Formula & Space group & Functional & Elastic stiffness constant C33 [GPa] & Elastic stiffness constant C44 [GPa] & Elastic stiffness constant C66 [GPa] & experiment \\
\hline
bixbyite yttrium oxide & - & PBEsol & 220 & 72.9 & 72.9 & C44 = 67 GPa (cubic, single crystal, 298 K) \\
titanium aluminum carbide 312 MAX phase & - & PBE+D3 & 320 & 133 & 148 & - \\
Ti3SiC2 & P63/mmc & r²SCAN0 & 417 & 179 & 158 & - \\
Ni2Si & Pnma & r²SCAN & 366 & 64.6 & 80.4 & - \\